DFT results

Formula, System, Method, Remark, Normalized out-of-plane polarization P/P_bulk in the middle of the film [%]
wurtzite-structured Al0.67Sc0.33N(0001) thin film with nitrogen-terminated WN(0001) top and bottom electrodes shorted together, "WN of NiAs structure type constrained to the film's in-plane cell, ordered alloy 8 cationic layers thick with minority cations along zigzag chains, one domain, sharp interfaces", r2SCAN+rVV10, "not checked against measurements; an electrode reconstructed; a band edge is near the Fermi level in r2SCAN+rVV10, so carriers may spill into the film", 102